Calculations on Ba2SrCaO4 [P2/m, no. 10] (strained +3.6% in shear between [100] and [010]) with DFT-r2SCAN yield a lowest Γ-point phonon frequency excluding acoustic modes (imaginary reported as negative) of 54.77 cm^-1, an orientationally averaged electronic relative permittivity ε_r,∞ of 3.788 and a long-wavelength refractive index n_∞ averaged over polarisation directions of 1.946. Calculations on HgZn4Se2Te3 [R3m, no. 160] with DFT-r2SCAN yield a lowest Γ-point phonon frequency excluding acoustic modes (imaginary reported as negative) of 18.44 cm^-1. With DFT-HSE06, we obtain for Ta2W4Mo [R-3m, no. 166] a lowest Γ-point phonon frequency excluding acoustic modes (imaginary reported as negative) of 136.9 cm^-1. With DFT-PBEsol, we obtain for BaHfS3 [C2/m, no. 12] a lowest Γ-point phonon frequency excluding acoustic modes (imaginary reported as negative) of 18.37 cm^-1. Calculations on Al3NPAs [P3m1, no. 156] (under biaxial strain of -0.5% in the (11-20) plane) with DFT-PBEsol yield a lowest Γ-point phonon frequency excluding acoustic modes (imaginary reported as negative) of 73.06 cm^-1. With MACE-MPA-0 (machine-learned potential), we obtain for LiKO [R3m, no. 160] a lowest Γ-point phonon frequency excluding acoustic modes (imaginary reported as negative) of 155.4 cm^-1. With DFT-PBEsol, we obtain for CsBi2F7 [Cmmm, no. 65] a lowest Γ-point phonon frequency excluding acoustic modes (imaginary reported as negative) of -31.28 cm^-1, an orientationally averaged electronic relative permittivity ε_r,∞ of 2.926 and a long-wavelength refractive index n_∞ averaged over polarisation directions of 1.711. With DFT-r2SCAN, we obtain for BaPdSn2 [R-3m, no. 166] a lowest Γ-point phonon frequency excluding acoustic modes (imaginary reported as negative) of 76.34 cm^-1, a 300 K lattice-scattering resistivity in the basal plane of 19.34 μΩ·cm, a phonon-limited resistivity along the c axis at 300 K of 43.24 μΩ·cm, a λ of 0.304 and a conduction-electron mean free path at 300 K of 10.07 nm.